compound, symmetry, case, functional, remark, computed energy of the lowest optically active exciton (with Eg from G0W0) [eV]
Ca3Ga2O6, R-3m, gap: G0W0, "the Bethe-Salpeter equation (on r2SCAN's bands, from G0W0's gap)", -, 4.61
Mg2VN3, Cmc21, gap: G0W0, "the Bethe-Salpeter equation (on r2SCAN's bands, from G0W0's gap)", -, 3.07
Nb2TiZnO8, #15, gap: G0W0, "the Bethe-Salpeter equation (on r2SCAN's bands, from G0W0's gap)", -, 4.23
(C6H16O2N4)F2, #14, gap: G0W0, "the Bethe-Salpeter equation (on r2SCAN's bands, from G0W0's gap)", -, 5.82
PrBO3, #62, -, "the Bethe-Salpeter equation (on r2SCAN's bands, from G0W0's gap)", 4f levels left out, 6.81
TiHf2O6, #136, -, "the Bethe-Salpeter equation (on r2SCAN's bands, from G0W0's gap)", -, 4.44
Mg4Ta6O19, I23, -, "the Bethe-Salpeter equation (on r2SCAN's bands, from G0W0's gap)", -, 4.36